PBE0-D3(BJ)//ωB97X-D3(BJ) run on O-atom loss on electron ionization of gaseous PtOF (products: PtF⁺ + O + 2 e⁻) (remark: not checked against measurements; a ground state's spin is unsure) finished: thermochemical onset at 0 K = 14.24 eV
vdW-DF2 run on SiH3(NMe2) adsorbed on bare cubic TaN(100), distorted, coverage 0.65 × 10¹⁴ cm⁻², molecular state (remark: the same calculation in r2SCAN+rVV10 missed its lab check; the thin slab distorts; the surface is metastable, as it has a lower form) finished: E_ads (negative for stable adsorption) = -1.20 eV
r²SCAN with semicore states run on a-In-Zn-O (cation ratio In:Zn = 1:3), In atom (bonded to 5 O at 2.11 to 2.27 Å), undefected host, quenched structure no. 4 (remark: such values missed their lab check, which had only other elements; a learned potential made the glass) finished: C_Q(¹¹⁵In) = 273 MHz
r²SCAN on r²SCAN+rVV10 geometries run on adsorbate-free Ru (0001) facet, surface Ru atom (bonded to 9 Ru, and to Cl of the adsorbate; level with the adsorbate-free surface's top heavy atom; one of 7 alike) beside the adsorbed product of the step WCl4* → WCl3* + Cl* (earlier: WCl5 dissociates at its bond to Cl), adsorption density 0.99 nm⁻² (remark: the product may have lower forms) finished: Bader effective charge of ruthenium in the ground state = 0.08 e, final-state Bader charge of Ru, including the core-hole charge = -0.20 e, spread of initial-state Ru 3d5/2 binding-energy shifts over like sites (maximum minus minimum) = 0.13 eV
HSE06 on r²SCAN geometries run on a-Ga-Zn-O (cation ratio Ga:Zn = 5:1), Zn atom (bonded to 5 O at 1.93 to 2.47 Å), undefected host, quenched structure no. 1 (remark: such values missed their lab check; a learned potential made the glass) finished: ⁶⁷Zn NMR quadrupolar coupling parameter C_Q = 17.1 MHz
rev-vdW-DF2 on r²SCAN+rVV10 geometries run on isolated Re atom on a suspended pristine 1T-PtSe2 monolayer (remark: the same calculation in r2SCAN+rVV10 missed its lab check; may not be converged; a second code binds it more weakly) finished: ETS − E_free atom for penetration through the sheet = -3.64 eV
transition-state theory on optB88-vdW//r²SCAN+rVV10 run on amorphous Al2O3 film surface with an areal OH density of 7.2/nm², bis(tert-butylimido)bis(dimethylamido)molybdenum adsorbed on a full inhibitor layer of bis(dimethylamino)dimethylsilane (bound by SiMe2(NMe2)2 + H* → SiC4H12N* + C2H7N; 1.8 per nm²), in-plane cell area 1.11 nm², pressure of the gas 10 Pa (remark: not checked against measurements; crowded by its periodic images; one patch of a glass that a learned potential made; the slab has a lower form; with estimated vibrations) finished: base-10 logarithm of the equilibrium fractional coverage of the intact adsorbate at 250 °C, without reactions = -7.4
r²SCAN+rVV10 with PBEsol's Born charges and ε∞ run on perovskite CaTiO3 with 1 Mg for Ca in 8 formula units, stress-free, space group Pm, pseudocubic axes a ≤ b ≤ c, single domain at 0 K and fixed strain (remark: this method missed its lab check; the cell is polar, so this may be a frozen ferroelectric's response; r2SCAN+rVV10 overestimates undoped CaTiO3's permittivity) finished: εr along b between E = −1 and +1 MV/cm = 155, induced dielectric polarization P_ind (E ∥ b, 1 MV/cm) = 13.61 μC/cm², stored energy density at 1 MV/cm along the b axis = 5.93 J/cm³
PBE0-D3(BJ)/SMD//B3LYP-D4 run on Si-H oxidation step for SiGe in aqueous PAA (peracetic acid) modeled with the SiH(GeH3)2-H cluster, 3 extra explicit waters, c(etchant) = 1 mol/L, oxidation in one step (remark: this method missed its lab check; the change with temperature is unreliable; B3LYP-D4 and ωB97M-V disagree, so the saddle may be misplaced) finished: log10 of the Eyring rate constant per bond (s⁻¹) at 80 °C and 1 M etchant = -5.2
DD-r²SCAN run on diamond cubic silicon [Fd-3m, no. 227], Sb_Si–H_i complex, overall spin moment 0 μB when the defect charge is +2, 1 μB when it is +1 (remark: one charge is never the lowest (negative U); the pair isn't bound at some charges) finished: ε(2+/+) − Ev = 0.57 eV, Ec − ε(2+/+) = 0.57 eV
r²SCAN ΔSCF on r²SCAN+rVV10 geometries run on H-terminated Si0.5Ge0.5(100)-(2×1) (one H per dimer atom), surface Si atom (bonded to H and 3 Ge; level with the surface's top heavy atom) (remark: one random arrangement of the alloy) finished: vacuum-referenced Si 2p3/2 core-level binding energy calibrated against one experimental peak = 104.17 eV, binding energy offset of the silicon 2p3/2 photoemission peak from the substrate's own peak = 0.21 eV, Si 2p3/2 BE shift from the substrate line (initial-state part only) = 0.01 eV, relaxation contribution to the Si 2p3/2 chemical shift with respect to the substrate peak = 0.20 eV
r²SCAN with HSE06 band edges run on rutile TiO2 [P42/mnm], Au on Ti's site finished: zero-phonon line energy E_ZPL for capture of an electron by the defect with charge +1 = 1.71 eV, reorganisation energy λ for electron capture by a centre of charge +1 = 0.79 eV, average phonon energy for electron capture in charge state +1 = 76 meV, HR factor S, lower limit (e⁻ capture, charge state +1) = 10.4, classical barrier for nonradiative electron capture in the +1 charge state = 0.27 eV, spectral width of the emission at room temperature (e⁻ capture, initial q = +1) = 0.61 eV
HSE06-D3(BJ)//r²SCAN+rVV10 run on amorphous MoO3 with 4.1 OH/nm² (model of the native oxide on Mo), reaction [C6H6N]* + Hf(NMe2)4 → NMe2* + [C6H6N]Hf(NMe2)3 (Hf(NMe2)4 = tetrakis(dimethylamido)hafnium) at a full inhibitor layer of aniline (bound by aniline + OH* → C6H6N* + H2O; 2.7 per nm²), cell footprint 1.46 nm² (remark: not checked against measurements; a structure isn't fully relaxed; an inhibitor lifts off the surface, over an unknown barrier; from a constrained structure, not a true saddle; its electronic state is in doubt; one patch of a glass that a learned potential made) finished: ETS relative to the separated reactants = -1.10 eV, activation energy Ea referenced to the adsorbed state = 0.87 eV
PBEsol ΔSCF on r²SCAN geometries run on alpha-germanium, Al_Ge–F_i complex, at the measured lattice, charge -2, atom: Al with 1 F at 1.80 Å and 4 Ge at 2.45 to 2.58 Å, part of the defect (remark: such values missed their lab check, which had only other elements; one k-point can split like atoms by about 0.3 eV) finished: Al 2p core-level binding energy shift relative to substitutional Al on the Ge site in charge state -1 = -0.06 eV
r²SCAN+rVV10 run on a 5-atom Mo cluster on bare TiC(100), lowest flat-lying form (remark: the program warned about an electronic state) finished: smallest Mo-Mo separation within the cluster = 2.27 Å, min. distance to a surface carbon atom = 1.95 Å, net atomic charge summed over the cluster, Bader method = 1.03 e, μ_spin(cluster), Hirshfeld = 3.6 μB, adhesion energy relative to the free cluster frozen in its supported geometry (positive = bound) = 13.04 eV
harmonic transition-state theory on RPBE//rev-vdW-DF2 run on fragmentation of surface-bound Al(N(CH3)2)2Br into the adsorbates Al(N(CH3)2)Br and N(CH3)2 on γ-TiAl(110) terminated by aluminum finished: log10 of the forward rate constant in s⁻¹ at 200 °C = 5.2, log10 of the forward rate constant in s⁻¹ at 300 °C = 6.7, log10 of the forward rate constant in s⁻¹ at 400 °C = 7.7, common logarithm of the rate constant of the back reaction in s⁻¹ per site, at 300 °C and unit coverages = 5.5, reactive sticking coefficient at 300 °C (log10) = -1.6
PBEsol + Kubo-Greenwood run on HfN [Fm-3m], randomly placed H atoms on N sites, 5.8 per 100 lattice sites, or 12% of the N sites, atoms at rest, averaged over directions (remark: not checked against measurements) finished: residual resistivity ρ0 = 65.0 μΩ·cm, residual resistivity per unit defect concentration = 11 μΩ cm per % of sites
r²SCAN+rVV10 run on wurtzite AlN with Zn on 16.7% of the cation sites and Hf on 16.7% of the cation sites, (0001) film at +2% biaxial strain, one quasi-random Al32Zn8Hf8N48 cell, single domain (remark: not checked against measurements) finished: stress-form piezoelectric constant (e33) = 2.72 C/m2, stress-form piezoelectric constant (e31) = -0.55 C/m2, stress-form piezoelectric constant (e15) = -0.17 C/m2, effective thin-film piezoelectric coefficient e31,f = -2.04 C/m2
LAK ΔSCF on r²SCAN geometries run on amorphous InGaZnO4, O atom (of a hydroxyl; neighbours Zn at 1.91 Å (which has 4 O), Ga at 2.13 Å (5 O), In at 2.31 Å (6 O); H at 0.979 Å; 0.98 Å from the defect) at interstitial H (charge +1; as a hydroxyl; nearest metals Zn at 2.2 Å, In at 2.5 Å, In at 2.6 Å, Ga at 2.6 Å and In at 2.7 Å) (remark: a learned potential made the glass; without the cell's charged background, about 0.2 eV higher per unit of positive charge) finished: O 1s core-level shift (CLS) from the mean O binding energy in the pristine film = 2.10 eV
HSE06 on r²SCAN geometries run on amorphous indium gallium zinc oxide with an atomic ratio of In:Ga:Zn = 1:1:4, Ga atom (bonded to 4 O; 3.88 Å from the defect) at an O vacancy holding two H (charge +2; as one H on metal and a hydroxyl; the missing O was bonded to 4 Zn; nearest metals Zn at 2.0 Å, Zn at 2.3 Å, Zn at 2.3 Å, Zn at 2.3 Å and Zn at 3.5 Å) (remark: such values missed their lab check; a learned potential made the glass) finished: ⁷¹Ga quadrupole coupling constant (C_Q) = -21.6 MHz
RPBE//r²SCAN+rVV10 run on YF3(010), ligand transfer F* + SiHCl(CH3)2 → Cl* + SiHF(CH3)2, which hands Cl to a top Y atom (originally bonded to 8 F), 1.66 nm² cell (remark: not checked against measurements) finished: adsorption energy E_ads prior to reaction, with negative values for exothermic adsorption = 0.32 eV, ΔE_rxn (separated reactants → separated products) = -0.02 eV, reaction energy to the adsorbed products, referenced to the separated reactants, excluding desorption = 0.19 eV, desorption energy of the product molecule = -0.22 eV
RPBE on r²SCAN geometries run on fluorinated monoclinic HfO2(001), with 7.6 bridging F per nm², recoil ejection of F from the surface, 1.06 nm² slab at 0 K, outermost F launched along the outward normal, 2 bonds to substrate Hf (remark: not checked against measurements) finished: energy required to fully detach neutral F without re-optimisation of any atomic positions = 6.78 eV
HSE06 run on monoclinic zirconium dioxide [P2_1/c, no. 14], Cl_O–H_i complex, lowest-energy configuration for each charge state (remark: the supercell may bias an open shell's anisotropy; not checked against measurements) finished: slope of defect formation energy vs. (001) biaxial tensile strain, charge state -1, Fermi level at VBM = -264 meV/%, dE_f/dε (uniaxial stress ∥ [100], tensile ε > 0, q = -1, EF = E_VBM) = -78 meV/%
PBEsol on r²SCAN+rVV10 geometries run on short-circuited Ru(0001)/Pca2_1-ZrO2(001)/Ru(0001) heterostructure, abrupt-interface single-domain slab with 8 cation planes, film lattice imposed in plane on hcp Ru, zero of polarization at cubic fluorite (remark: not checked against measurements; the electrode is strained by up to 5.5%) finished: out-of-plane electric field E_film (negative if opposed to the polarization P) = 1.0 MV/cm
r²SCAN+rVV10//rev-vdW-DF2 run on reaction Rh(cod)(Cp)* → Rh(Cp)* + cod* on Rh(111) precovered with 5.1 O per nm², 1.57 nm² cell, cod: 1,5-cyclooctadiene (remark: the same calculation in rev-vdW-DF2 missed its lab check on clean surfaces' barriers; DFT didn't follow the whole path; the slab's lower magnetic state isn't used) finished: barrier height from the adsorbed reactant to the transition state = 1.74 eV
ωB97M(2)//PBE0-D3(BJ) run on gas-phase reaction Ga(iPr-amd) + H2O → Ga(OH) + HiPr-amd, iPr-amd: N,N'-diisopropylacetamidinato (remark: not checked against measurements) finished: ΔH_rxn at 298 K = -7.6 kJ mol⁻¹
DD-r²SCAN run on HfZrO4 (HZO) [Pc, no. 7], Al_Zr–H_i complex, ordered alloy, ground-state structure in each charge state (remark: not checked against measurements) finished: minimum principal component of the elastic dipole tensor, charge state -2, Fermi level at the valence band maximum (positive for expansion) = -5.2 eV, middle eigenvalue of the elastic dipole tensor, charge state -2, EF at the valence band maximum (positive for lattice expansion) = -2.5 eV, largest eigenvalue of the defect force-dipole tensor at charge -2, with the Fermi level at the valence band edge (positive when the defect expands the lattice) = 11.8 eV
r²SCAN run on Y-substituted wurtzite GaN (33.3% cation-site substitution), (0001) film, -1% epitaxial strain, one Ga32Y16N48 SQS supercell (remark: not checked against measurements) finished: stiffened longitudinal acoustic velocity along c = 6.58 km/s
harmonic transition-state theory on optB88-vdW//rev-vdW-DF2 run on CH3CO(ads) → CH3C(ads) + O(ads) on the Mo(321) surface (remark: the same calculation in rev-vdW-DF2 missed its lab check on barriers) finished: log10 of the forward rate constant in s⁻¹ at 200 °C = 10.8, log10 of the forward rate constant in s⁻¹ at 300 °C = 11.2, log10 of the forward rate constant in s⁻¹ at 400 °C = 11.4, common logarithm of the rate constant of the back reaction in s⁻¹ per site, at 300 °C and unit coverages = -1.6
LAK + a wind-force scattering model run on Pd2Si (palladium silicide) [P-62m, no. 189], exchange of a host Pd atom with a neighboring Pd vacancy, initial site 3f (Pd), final site 3g (Pd), separation 2.82 Å, jump vector (-0.34, 0, 0.5) in units of the lattice vectors (remark: the same calculation in r2SCAN missed its lab check; the crystal distorts easily, so it may depend on the cell; its sign is often wrong in transition metals) finished: electron-wind coefficient K = Z*_wind ρ for current along the jump (negative for a push along the electron flow) = -186 μΩ·cm
rev-vdW-DF2 run on Co(tmeda)(CH3)Cl adsorbed on Co(0001), tmeda: tetramethylethylenediamine (remark: some starts fell apart, so it may be short-lived) finished: shortest Co_ads–Co_surf distance = 2.38 Å, minimum adsorbate–surface Cl–Co distance = 2.35 Å, internal Co-C bond length of the adsorbate = 1.96 Å, d_max(C-N) within the adsorbate = 1.49 Å, adsorbate C–C bond length = 1.51 Å, internal Co-N bond length of the adsorbate = 2.11 Å
HSE06+rVV10 on r²SCAN+rVV10 geometries run on Re single atom on pristine InSe monolayer, free-standing (remark: not checked against measurements; may not be converged) finished: energy barrier for passing through the monolayer from its lowest-energy site = 3.22 eV